DFT results

## ordered Sc$_{0.5}$In$_{0.5}$N(10$\bar{1}$0) surface (R$\bar{3}$m), 5.6 Å film
PBEsol results
nearest-neighbor distance averaged over all atoms: 2.084 Å
vertical distance between the film's topmost and bottommost nuclei: 4.399 Å
minimum distance between any two atoms: 1.991 Å

## TiAlN2 (P3m1), (11-20) surface, 7.9 Å film
PBEsol results
nearest-neighbor distance averaged over all atoms: 1.872 Å
vertical distance between the film's topmost and bottommost nuclei: 6.457 Å
minimum distance between any two atoms: 1.807 Å

## Al3Ga5Te2Se2S4, sheet
PBE results
nearest-neighbor distance averaged over all atoms: 2.400 Å
z$_{max}$ − z$_{min}$ of the atomic positions: 5.098 Å
unit-cell parameter a: 7.612 Å
unit cell dimension b: 13.09 Å
average distance from Al to its 4 nearest neighbors: 2.479 Å
average distance from Ga to its 4 nearest neighbors: 2.488 Å

## MgZn2S3 (R3m), (11-20) surface, 5.8 Å film
PBEsol results
nearest-neighbor distance averaged over all atoms: 2.288 Å
vertical distance between the film's topmost and bottommost nuclei: 4.233 Å
minimum distance between any two atoms: 2.234 Å

## VSi2 (Fddd), (001) surface, 8.3 Å film
LDA results
nearest-neighbor distance averaged over all atoms: 2.434 Å
vertical distance between the film's topmost and bottommost nuclei: 6.382 Å
minimum distance between any two atoms: 2.382 Å

## PbSeSnTe(11$\bar{2}$0) surface (R3m), 6.6 Å film
PBEsol results
nearest-neighbor distance averaged over all atoms: 2.791 Å
vertical distance between the film's topmost and bottommost nuclei: 4.472 Å
minimum distance between any two atoms: 2.554 Å

## RuCoSi2 (P21), (001) surface, 4.6 Å film
PBEsol results
nearest-neighbor distance averaged over all atoms: 2.333 Å
vertical distance between the film's topmost and bottommost nuclei: 3.038 Å
minimum distance between any two atoms: 2.264 Å

## ZnSnCTe (R3m), (11-20) surface, 3.8 Å film
PBEsol results
nearest-neighbor distance averaged over all atoms: 2.171 Å
vertical distance between the film's topmost and bottommost nuclei: 2.355 Å
minimum distance between any two atoms: 1.920 Å